According to RPBE on r2SCAN geometries, Co migration by the vacancy mechanism in IrO2 (P42/mnm) (on Ir's site, paired with a vacancy of Ir) (remark: the same calculation in r2SCAN missed its lab check; a lower path may be missing) has an activation energy of diffusion at a fixed vacancy concentration of 3.69 eV.
According to RPBE on r2SCAN geometries, vacancy-mediated migration of Pt in ruthenium silicide RuSi (No. 221) (on the Ru sublattice, in a pair with one Ru vacancy) (remark: the same calculation in r2SCAN missed its lab check; may not be converged with the cell's size; an upper bound) has an activation energy of diffusion at a fixed vacancy concentration of 3.29 eV.
According to RPBE on r2SCAN geometries, vacancy-mediated migration of vanadium in intermetallic PtAl2 (No. 225) (on the Al sublattice, in a pair with one Al vacancy) (remark: the same calculation in r2SCAN missed its lab check) has an activation energy of diffusion at a fixed vacancy concentration of 0.93 eV.
At the PBEsol on r2SCAN geometries level, vacancy-mediated migration of K in tantalum nitride TaN (No. 187) (on the Ta sublattice, in a pair with one Ta vacancy) (remark: the same calculation in r2SCAN missed its lab check; a structure wasn't relaxed in its final electronic state) shows an activation energy of diffusion at a fixed vacancy concentration of 2.76 eV.
According to RPBE on r2SCAN geometries, vacancy-mediated migration of Ge in molybdenum phosphide MoP (No. 187) (on the Mo sublattice, in a pair with one Mo vacancy) (remark: the same calculation in r2SCAN missed its lab check; a structure wasn't relaxed in its final electronic state; an upper bound) has an activation energy of diffusion at a fixed vacancy concentration of 3.36 eV.
According to optB86b-vdW on r2SCAN geometries, Ir migration by the vacancy mechanism in RhSi (Pnma) (starting from Ir on Si's site and a vacancy of Si, whose lowest pair has Ir moved to Rh's site, axes b < a < c) (remark: the same calculation in r2SCAN missed its lab check; may not be converged with the cell's size) has an activation energy of diffusion at a fixed vacancy concentration of 0.21 eV.
At the optB86b-vdW on r2SCAN geometries level, vacancy-mediated migration of W in intermetallic RhAl (No. 221) (on the Al sublattice, in a pair with one Al vacancy) (remark: the same calculation in r2SCAN missed its lab check) shows an activation energy of diffusion at a fixed vacancy concentration of 3.11 eV.
At the PBEsol on r2SCAN geometries level, vacancy-mediated migration of K in cobalt silicide CoSi2 (No. 225) (on the Si sublattice, in a pair with one Si vacancy) (remark: the same calculation in r2SCAN missed its lab check; an upper bound) shows an activation energy of diffusion at a fixed vacancy concentration of -0.46 eV.
According to r2SCAN meta-GGA, Os migration by the vacancy mechanism in Pd2Si (P-62m) (on Pd's site, paired with a vacancy of Pd) (remark: this method missed its lab check) has an activation energy of diffusion at a fixed vacancy concentration of 1.36 eV.